Q: What does HSE06 hybrid DFT give for a Sn substitutional on Al (Sn<sub>Al</sub>) (next to 6 Al and 6 Cu) in Cu<sub>3</sub>Al<sub>4</sub> (R-3m) (2.78% Sn doping)?
A: The mean density of states in a window of roughly ±0.4 eV centred on E<sub>F</sub> is 0.267 states/eV per atom.

Q: What does DFT-LDA give for karelianite (V<sub>2</sub>O<sub>3</sub>)?
A: The mean density of states in a window of roughly ±0.4 eV centred on E<sub>F</sub> is 0.825 states/eV per atom, the spin polarization ratio near the Fermi energy is 48.13 % and the largest on-site spin moment is 1.258 μB.
As measured, it has an ordered moment of 1.2 μB (for V).

Q: What does r2SCAN meta-GGA give for a neutral vacant N site (Va<sub>N</sub>) in Sr<sub>3</sub>FeN<sub>3</sub> (P6<sub>3</sub>/m) (28-site supercell)?
A: The mean density of states in a window of roughly ±0.4 eV centred on E<sub>F</sub> is 0.189 states/eV per atom, the spin polarization ratio near the Fermi energy is -7.87 %, the total spin magnetic moment of the cell is 0.947 μB and the largest on-site spin moment is 2.595 μB.

Q: What does rMS-RPBEl give for Pd<sub>2</sub>InS<sub>3</sub> (P-3m1)?
A: The mean density of states in a window of roughly ±0.4 eV centred on E<sub>F</sub> is 0.417 states/eV per atom.

Q: What does r2SCAN+D3(BJ) give for a neutral Se-on-Te antisite (Se<sub>Te</sub>) (site 1 of 4) in HfZrSe<sub>2</sub>Te<sub>2</sub> (Pm) (24-site supercell)?
A: The mean density of states in a window of roughly ±0.4 eV centred on E<sub>F</sub> is 0.145 states/eV per atom.

Q: What does DFT (PBEsol) give for a P substitutional on O (P<sub>O</sub>) in Sr<sub>2</sub>FeTaO<sub>6</sub> (Fm-3m) (1 of 24 replaced) (remark: not the ground state; doubtful: the moment doesn't fit the electron count, so bands are partly filled on this k-mesh)?
A: The mean density of states in a window of roughly ±0.4 eV centred on E<sub>F</sub> is 0.184 states/eV per atom, the spin polarization ratio near the Fermi energy is -30.38 %, the total spin magnetic moment of the cell is 18.67 μB and the largest on-site spin moment is 3.837 μB.

Q: What does DFT (PBEsol) give for a Si substitutional on Ga (Si<sub>Ga</sub>) in Ni<sub>3</sub>Ga<sub>2</sub>Al (P-3m1) (1 of 12 replaced)?
A: The mean density of states in a window of roughly ±0.4 eV centred on E<sub>F</sub> is 0.421 states/eV per atom.

Q: What does HSE06 hybrid DFT give for Ni<sub>4</sub>TiSi<sub>3</sub> (Cmm2)?
A: The mean density of states in a window of roughly ±0.4 eV centred on E<sub>F</sub> is 0.278 states/eV per atom.

Q: What does r2SCAN meta-GGA give for Ti<sub>2</sub>V<sub>2</sub>SiC<sub>2</sub> (C2/m)?
A: The mean density of states in a window of roughly ±0.4 eV centred on E<sub>F</sub> is 0.585 states/eV per atom.

Q: What does DFT-LDA give for a Sc substitutional on Ti (Sc<sub>Ti</sub>) in Ti<sub>3</sub>Sn (Pm-3m) (1 of 24 replaced)?
A: The mean density of states in a window of roughly ±0.4 eV centred on E<sub>F</sub> is 1.515 states/eV per atom.

Task: estimate the DFT-LDA result for a neutral Si vacancy in Ba2Au3Si (Pmm2) (24-atom cell).
Answer: mean density of states in a window of roughly ±0.4 eV centred on E<sub>F</sub> 0.525 states/eV per atom

Task: estimate the DFT (PBEsol) result for a neutral vacant Ta site (Va<sub>Ta</sub>) in TaW<sub>2</sub>Mo (Imm2) (36-site supercell).
Answer: mean density of states in a window of roughly ±0.4 eV centred on E<sub>F</sub> 0.547 states/eV per atom

Q: What does r2SCAN+D3(BJ) give for a Cl substitutional on S (Cl<sub>S</sub>) in Sn<sub>3</sub>Ge<sub>2</sub>S<sub>2</sub>Se<sub>8</sub> (P-3m1) (1 of 6 replaced)?
A: The mean density of states in a window of roughly ±0.4 eV centred on E<sub>F</sub> is 0.303 states/eV per atom.

Task: estimate the r2SCAN+SOC result for a neutral As interstitial in YPtAs (P63/mmc) (36-atom cell).
Answer: mean density of states in a window of roughly ±0.4 eV centred on E<sub>F</sub> 0.251 states/eV per atom

Q: What does DFT-LDA give for Na<sub>2</sub>MoCl<sub>6</sub> (P-31m)?
A: The mean density of states in a window of roughly ±0.4 eV centred on E<sub>F</sub> is 0.416 states/eV per atom, the spin polarization ratio near the Fermi energy is 96.59 % and the largest on-site spin moment is 1.563 μB.

Task: estimate the r2SCAN+rVV10 result for an Al substitutional on Mg (Al<sub>Mg</sub>) (next to 3 Ir and 5 Rh) in Mg<sub>4</sub>IrRh<sub>3</sub> (R-3m) (1 of 16 replaced).
Answer: mean density of states in a window of roughly ±0.4 eV centred on E<sub>F</sub> 0.655 states/eV per atom